DFT results

According to r²SCAN, Mo substituting for Ti in TiTaSi4 (F222) (1 in 6) has a ΔE_sub of 0.79 eV.
According to r²SCAN, a lithium dopant on a sodium site (LiNa) in antifluorite sodium oxide (site fraction 1/32) has a ΔE_sub of -0.43 eV.
At the LDA level, Rh substituting for Ru in EuRu4P12 (Im-3) (1 in 8) shows a ΔE_sub of -0.79 eV.
At the PBE level, a cobalt dopant on a nickel site (CoNi) in hexagonal nickel selenide (P63/mmc, No. 194) (site fraction 1/16) (remark: doubtful: it includes the strain energy of another functional's geometry) shows a ΔE_sub of 0.33 eV.
According to r²SCAN, a tin dopant on an aluminum site (SnAl) (5-fold site) in LaAgAl3 (I4mm, No. 107) (site fraction 1/27) (remark: doubtful) has a ΔE_sub of 0.08 eV.
At the PBE level, a zinc dopant on a rhodium site (ZnRh) in RhAl3 (P4/mmm, No. 123) (site fraction 1/8) shows a ΔE_sub of 1.84 eV.
At the PBE level, a chlorine dopant on a selenium site (ClSe) (next to 1 Mo and 2 Ta) in a sheet of TaMoSe4 (site fraction 1/24) shows a ΔE_sub of -0.71 eV.
At the PET-MAD-S 1.6 (machine-learned potential) level, a boron dopant on a carbon site (BC) in Hf4CN3 (Pm-3m, No. 221) (site fraction 1/4) shows a ΔE_sub of 0.83 eV.
According to PBEsol, a copper dopant on a magnesium site (CuMg) in ordered Mg0.25Zn0.75O (P3m1, No. 156) (site fraction 1/4) has a ΔE_sub of 5.08 eV.
At the PET-OMat-S (machine-learned potential) level, a cadmium dopant on an aluminum site (CdAl) in ordered Ga0.5Al0.5Sb (Cm, No. 8) (-1.5% biaxial strain in the (11-20) plane, 1/8 doping) shows a ΔE_sub of 0.50 eV.
According to LDA, a tin dopant on an indium site (SnIn) in InGa3Se2S2 (P3m1, No. 156) (site fraction 1/4) (remark: doubtful: it includes the strain energy of another functional's geometry) has a ΔE_sub of 1.45 eV.
At the MACE-MPA-0 (machine-learned potential) level, a cobalt dopant on a palladium site (CoPd) in PdCd3 (Pm-3m, No. 221) (site fraction 1/8) shows a ΔE_sub of 1.88 eV.
At the PET-OMat-S (machine-learned potential) level, La substituting for Y (20-fold site) in YCo4B (P6/mmm) (1 in 6) shows a ΔE_sub of 0.48 eV.
At the vdW-DF level, a strontium dopant on a barium site (SrBa) (site 1 of 2) in Ba3HfTi2O9 (Pmm2, No. 25) (site fraction 1/6) (remark: doubtful: it includes the strain energy of another functional's geometry) shows a ΔE_sub of 0.01 eV.
According to PW91, a silver dopant on a gold site (AgAu) (next to 4 Au and 8 Pt) in Pt5Au3 (I4/mmm, No. 139) (site fraction 1/12) (remark: doubtful: it includes the strain energy of another functional's geometry) has a ΔE_sub of -0.22 eV.
According to PBE, an aluminum dopant on a silicon site (AlSi) (site 2 of 3) in moissanite-6H (silicon carbide) (site fraction 1/24) has a ΔE_sub of 1.63 eV.
According to PBE, an oxygen dopant on a nitrogen site (ON) (next to 4 Ge) in ordered Ge2.5Si0.5N4 (R-3m, No. 166) (site fraction 1/16) has a ΔE_sub of -1.04 eV.
At the PET-OMat-S (machine-learned potential) level, Se substituting for Sb in GaSb (I-4m2) (under +3% of biaxial strain in the (001) plane, 1 in 16) shows a ΔE_sub of -0.35 eV.
According to PET-OMat-S (machine-learned potential), Sb substituting for S in HfSTe (P-6m2) (1 in 8) (remark: doubtful: it includes the strain energy of another functional's geometry) has a ΔE_sub of 1.71 eV.
At the LDA level, Cl substituting for S in orthorhombic PdS2 (Pbca) (1 in 16) (remark: doubtful: it includes the strain energy of another functional's geometry) shows a ΔE_sub of 0.35 eV.
At the PET-MAD-S 1.6 (machine-learned potential) level, a niobium dopant on a hafnium site (NbHf) (site 1 of 3) in Hf3P2 (Pnma, No. 62) (site fraction 1/24) shows a ΔE_sub of 0.48 eV.
At the PET-OMat-S (machine-learned potential) level, a scandium dopant on a hafnium site (ScHf) in HfZrTiSe6 (P3m1, No. 156) (site fraction 1/4) (remark: doubtful: it includes the strain energy of another functional's geometry) shows a ΔE_sub of 0.04 eV.
At the PBE level, an antimony dopant on a silicon site (SbSi) in Co3NiSi8 (Pm-3m, No. 221) (site fraction 1/16) (remark: doubtful: it includes the strain energy of another functional's geometry) shows a ΔE_sub of 1.64 eV.
At the PBE level, Al substituting for Si in Co2ZrSi2 (I4/mmm) (1 in 10) (remark: doubtful: it includes the strain energy of another functional's geometry) shows a ΔE_sub of 1.12 eV.
At the PET-OMat-S (machine-learned potential) level, a bismuth dopant on a selenium site (BiSe) in Ga4TeSeS2 (P3m1, No. 156) (site fraction 1/4) (remark: doubtful: it includes the strain energy of another functional's geometry) shows a ΔE_sub of 2.14 eV.
At the LDA level, a carbon dopant on a nitrogen site (CN) (site 1 of 2) in orthorhombic magnesium silicon nitride (Pna21, No. 33) (site fraction 1/16) shows a ΔE_sub of 4.94 eV.
According to PET-OMat-S (machine-learned potential), a tungsten dopant on a molybdenum site (WMo) in MoReS2Te2 (Imm2, No. 44) (site fraction 1/4) has a ΔE_sub of 0.56 eV.
According to PET-OMAD-S (machine-learned potential), a chlorine dopant on a sulfur site (ClS) in copper disulfide (CuS2) (Pa-3, No. 205) (site fraction 1/16) has a ΔE_sub of 0.51 eV.
At the r2SCAN+D3(BJ) level, a tin dopant on a zirconium site (SnZr) in zirconium trichloride (ZrCl3) (P63/mcm, No. 193) (site fraction 1/6) shows a ΔE_sub of 2.68 eV.
According to revPBE, a ruthenium dopant on a cobalt site (RuCo) in cobalt triphosphide skutterudite (site fraction 1/8) (remark: doubtful: it includes the strain energy of another functional's geometry) has a ΔE_sub of 0.43 eV.
At the PBE level, a germanium dopant on an aluminum site (GeAl) in GaAlO3 (R32, No. 155) (site fraction 1/8) shows a ΔE_sub of 5.70 eV.
According to PBEsol, a chromium dopant on a titanium site (CrTi) in TiIrO4 (P-421m, No. 113) (site fraction 1/4) has a ΔE_sub of 3.27 eV.